Simulation summary

AsGa2P2Sb (Imm2)
functional: PBEsol+D3(BJ)
remark: doubtful: it includes the strain energy of another functional's geometry
heat of formation: -0.02 eV/atom